Computed values

Crystal, Symmetry, Case, Functional, Remark, Result
gaseous SiMeI2, -, name: diiodo(methyl)silicon, ωB97M-V//ωB97X-D3(BJ), not checked against measurements, IP_vert 7.79 eV; adiabatic ionisation potential (AIP) 6.90 eV; vertical electron affinity EA_v 1.76 eV; adiabatic electron affinity Eea 2.71 eV; E(neutral) − E(anion) at the anion's equilibrium geometry 3.25 eV
gaseous SiMe3(OtBu), -, -, PBE0-D3(BJ), -, "shortest Si–C bond distance between the central atom and a ligand 1.863 Å; max. Si-C bond length (central atom to ligand) 1.873 Å; Si-O bond length (central atom to ligand) 1.648 Å; partial charge on the central Si from IAO population analysis 1.38 e; q_Bader(Si), central atom 2.97 e"
unimolecular gas-phase decomposition of Rh(SiH3)(CO)3 to Rh(CO)3 + SiH3, -, -, r2SCAN-D4//ωB97X-D3(BJ), not checked against measurements, energy required to break the bond at T = 0 K 2.70 eV
α-cristobalite SiO2(101) with 4.9 Q³ silanols/nm², -, "Al atom (bonded to F and 2 C, and to O of the surface) of intact adsorbed AlMe2F, coverage 0.61 × 10¹⁴ cm⁻²", r2SCAN ΔSCF on r2SCAN+rVV10 geometries, "its lab check passed, but had no case like this; its calibration, in a metal, may not carry over", Al 2p3/2 XPS binding energy referred to the vacuum level of the surface before adsorption and calibrated to a single measured peak 79.32 eV
Si, "Fd-3m, cubic", "ordered alloy with Ge on 1 of 8 Si sites, neutral Si7Ge supercell, space group P-43m", RPBE, -, average lattice constant a (per host unit cell) 5.531 Å
organosilicate glass (SiCOH) with one methyl group to three Si (modelled as Si30C10O55H30), -, "one CO2 molecule, at one cell's lowest site, centred 2.87 Å from the nearest atom of the undisturbed glass, closest contact O to H 2.83 Å, at rest", r2SCAN+rVV10, the glass is a bond-switching model, rigid-host harmonic ω_max of the guest 2410 cm-1; 2nd highest guest harmonic frequency in the frozen-host approximation 1350 cm-1; 3rd highest harmonic eigenfrequency of the guest with the glass immobilised 650 cm-1; rigid-host harmonic frequency ω of guest mode 4 (in descending order of frequency) 630 cm-1; rigid-host harmonic frequency ω of guest mode 5 (in descending order of frequency) 130 cm-1; rigid-host harmonic frequency ω of guest mode 6 (in descending order of frequency) 80 cm-1
"amorphous mixed oxide of indium, gallium and zinc in the atomic proportions 3:2:1", -, "O atom (bonded to 2 In and 2 Ga at 2.04 to 2.20 Å), undefected host, quenched structure no. 2", LAK on r2SCAN geometries, such values missed their lab check; a learned potential made the glass, NQCC C_Q for ¹⁷O -2.22 MHz
SiF4* → SiF3* + F* on Ir(111), -, -, RPBE//rev-vdW-DF2, "the reactant is unbound in this method, so this means little", activation energy from the adsorbed reactant 1.38 eV